r²SCAN+D3(BJ) run on orthorhombic CuAgCdSiSe2Te2 in Ama2 (remark: doubtful: it includes the strain energy of another functional's geometry) finished: enthalpy of formation = -0.28 eV per atom
OFR2 run on tetragonal Au2In4Bi in I4mm (remark: doubtful: it includes the strain energy of another functional's geometry) finished: enthalpy of formation = -0.04 eV per atom
GGA-PBEsol run on tetragonal Ti6RuCu in I4/mmm finished: enthalpy of formation = -0.21 eV per atom
GGA-PBEsol run on Hf3Co8Au in R3m finished: enthalpy of formation = -0.35 eV per atom
rVV10 run on triclinic C13H17I2N5O2Pt in P-1 finished: enthalpy of formation = -0.21 eV per atom
MACE-MPA-0 (machine-learned potential) run on tetragonal Fe5Pt4Mn in P4/mmm finished: enthalpy of formation = -0.16 eV per atom
MACE-MPA-0 (machine-learned potential) run on tetragonal Nb3Mo2Ru5 in P4/mmm finished: enthalpy of formation = -0.05 eV per atom
SCAN run on monoclinic W2Nb2C3 in C2/m (remark: doubtful: it includes the strain energy of another functional's geometry) finished: enthalpy of formation = -0.21 eV per atom